1. bare CoSi2(111), ending in a Si-Co-Si trilayer, surface Co atom (bonded to H and 7 Si; 0.6 Å below the adsorbate-free surface's top heavy atom) beside reacted SiH3(NiPr2) (split into C6H16NSi (on Co and Si) and H (on Co and Si)), coverage 0.91 per nm²: r2SCAN ΔSCF on r2SCAN+rVV10 geometries (remark: its lab check passed, but had no case like this; other products may be lower) XPS chemical shift of Co 2p3/2 from the substrate component -0.06 eV, Co 2p3/2 core-level shift excluding final-state screening, relative to the same line of the substrate 0.07 eV, final-state contribution to the Co 2p3/2 core-level shift relative to the substrate peak -0.13 eV
2. TS of the ligand exchange MoF₆(g) + BCl₃(g) → MoClF₅(g) + BCl₂F(g), step 2 of 2 on the singlet surface: ωB97X-D3(BJ) Mo-F internuclear distance for the bond broken in going from reactants to products 2.33 angstrom, Mayer bond order of the Mo–F bond broken in the reaction 0.27, B-Cl internuclear distance for the bond broken in going from reactants to products 2.15 angstrom, Mayer bond order of the B–Cl bond broken in the reaction 0.54, molybdenum–chlorine distance for the bond that the reaction forms 2.45 angstrom, Mayer bond order (MBO) of the Mo–Cl bond created during the reaction 0.85
3. Kr–Hf pair (neutral atoms, isolated), lowest-energy spin-unrestricted solution found: scalar-relativistic ωB97M-V (remark: unlike r2SCAN's) number of unpaired electrons (n_α − n_β) at r = 1.1 Å 0.00, number of unpaired electrons (n_α − n_β) at r = 1.2 Å 2, number of unpaired electrons (n_α − n_β) at r = 1.3 Å 2, number of unpaired electrons (n_α − n_β) at r = 1.4 Å 2, number of unpaired electrons (n_α − n_β) at r = 1.5 Å 2, number of unpaired electrons (n_α − n_β) at r = 1.6 Å 2
4. a-InGaZnO (In:Ga:Zn = 5:1:3), In atom (bonded to 6 O; 3.20 Å from the defect) at an O vacancy holding one H (charge +1; as H on metal; the missing O was bonded to 2 In, 1 Ga and 1 Zn; nearest metals Ga at 2.0 Å, In at 2.3 Å, In at 2.5 Å, Zn at 2.5 Å and In at 3.4 Å): LAK on r2SCAN geometries (remark: such values missed their lab check, which had only other elements; a learned potential made the glass; the sign means little, as η is near 1) QCC C_Q for In-115 -90 MHz
5. cubic tantalum in Im-3m, pure edge ⟨100⟩ dislocation, b = ⟨100⟩, line direction ⟨011⟩, slip plane (011), periodic dislocation dipole, core separation 23 Å: RPBE on PBEsol geometries (remark: not checked against measurements) dislocation energy per unit length, including core and elastic contributions 1.416 eV/Å
6. [Cr(C₆H₅O₇)(H₂O)₃]⁰(aq), octahedral, quartet, ligand bound by 1 alcohol O and 2 carboxyl O, protonated at carboxyl O; ligand, in any protonation state: citrate: B3LYP-D4/C-PCM with 12 explicit outer waters mean bond length from Cr to the ligand's alcohol O 1.931 Å, mean coordination bond length ⟨Cr–O(carboxyl)⟩ 1.964 angstrom, mean Cr–O(water) bond distance 2.024 angstrom, number of H-bonds donated by the solute to the outer waters 6, number of hydrogen bonds donated to the solute by outer-shell water molecules 5
7. gaseous WF3, name: tungsten trifluoride: CCSD(T)//ωB97X-D3(BJ) (remark: not checked against measurements; a ground state's spin is unsure) VIE 9.04 eV, VEA 1.27 eV, electron affinity (adiabatic) 1.31 eV
8. hexafluoroacetylacetone (enol) adsorbed on hydroxylated monoclinic ZrO2(-111), with 4.5 bridging OH per nm², intact molecule, surface coverage 0.75 nm^-2: r2SCAN+rVV10 (remark: not checked against measurements; at best metastable, as a reacted form is lower in r2SCAN+rVV10; a bond of the surface opens) adsorption energy, negative when adsorption is favourable -1.64 eV
9. one Ir atom on free-standing pristine monolayer 1H-MoS2, at 2% biaxial tension: r2SCAN+rVV10 (remark: this method missed its lab check) binding energy at the most stable site, relative to the free atom (positive = bound) 3.32 eV, penetration transition-state energy vs. free atom -1.31 eV, energy relative to bulk Ir at its deepest site 4.27 eV, formation energy of the pass-through transition state, referenced to bulk Ir 6.28 eV
10. amorphous InGaZnO4, In atom (neighbours O at 2.10, 2.14, 2.20, 2.28, 2.29 and 2.32 Å; nearest metal Zn at 3.01 Å; 3.93 Å from the defect) at an O vacancy (charge +1; the missing O was bonded to 1 In, 1 Ga and 2 Zn; nearest metals Ga at 1.9 Å, Zn at 2.3 Å, In at 2.4 Å, Zn at 2.4 Å and In at 3.6 Å): LAK on r2SCAN geometries (remark: not checked against measurements; a learned potential made the glass; it may ionize in a larger cell; the isotropic part lacks core polarization; this form is never the stable one in HSE06) a_iso(¹¹⁵In) 64.8 MHz, smallest-magnitude principal value of the ¹¹⁵In hyperfine tensor 62.7 MHz, A_mid(¹¹⁵In) (hyperfine principal value of intermediate magnitude) 63.1 MHz, A_max(¹¹⁵In) (hyperfine principal value of largest magnitude) 68.4 MHz
11. amorphous In-Ga oxide (In:Ga = 1:5), O atom (bonded to 3 Ga at 1.81 to 1.97 Å), defect-free, quenched sample 1: r2SCAN (remark: such values missed their lab check; a learned potential made the glass) ¹⁷O QCC (C_Q) 5.42 MHz, asymmetry parameter η of the electric field gradient tensor 0.12
12. ZnO(10-10)-supported Cu_6 (clean surface, wurtzite phase), non-reacted adsorption configuration: HSE06+D3(BJ)//r2SCAN+rVV10 (remark: the same calculation in r2SCAN+rVV10 missed its lab check) energy of the heaped or upright form less the flat-lying form 0.02 eV
13. gas-phase dissociative electron attachment e⁻ + SbMe2(SMe) → SbMe(SMe)⁻ + CH3: PBE0-D3(BJ)//ωB97X-D3(BJ) (remark: not checked against measurements) thermochemical threshold E_th(0 K) 1.12 eV
14. gas-phase reaction Ba(OtBu)2 → Ba(OtBu) + OtBu: a collision-limit estimate on ωB97M(2)//PBE0-D3(BJ) (remark: not checked against measurements) log10 of the upper-bound first-order rate constant (s⁻¹) in the high-pressure limit at 200 °C -25.2, log10 of the upper-bound first-order rate constant (s⁻¹) in the high-pressure limit at 300 °C -17.6, log10 of the upper-bound first-order rate constant (s⁻¹) in the high-pressure limit at 400 °C -12.3
15. the reaction Mo(N(CH3)2)4* → Mo(CH3NCH2)(N(CH3)2)3* + H* on Mo(110) precovered with 9.1 C per nm², 1.75 nm² cell: rev-vdW-DF2 (remark: the layer has a lower arrangement that the search missed; the surface itself rearranges; counts from the reactant's rearranged layer; may include a further rebuilding of the surface) C–H distance in the transition state, breaking bond 1.59 angstrom, magnitude of the imaginary frequency at the transition state in the rigid-slab approximation 943 cm^-1, Bader charge on the adsorbate in the transition state (net) -0.53 e, ZPE correction to the forward barrier -0.16 eV
16. gas-phase addition pathway from MoO₂Br₂ + NH₃ to Mo(NH₂O)(OH)Br₂: PBE0-D3(BJ) on a saddle from the learned potential OrbMol-v2 (remark: not checked against measurements; DFT didn't confirm this saddle) electronic energy change from the separated reactants to the transition structure on the singlet potential energy surface 327.1 kJ/mol